GaGeAs (P41212), (112) surface by r²SCAN -> surface energy 0.78 J/m2
half-Heusler ZrRuTe by revTPSS -> density 8.69 g/cm³